| Crystal | Symmetry | Theory | Remark | Volume [Å³ per atom] |
|---|---|---|---|---|
| Mn2NiSn | P4/mmm | HISS | doubtful: it relaxed to a cell whose proportions differ from the given one's by over 8% | 17.2 |
| Te2SeSO8 | Cm | GGA-PBEsol | - | 15.0 |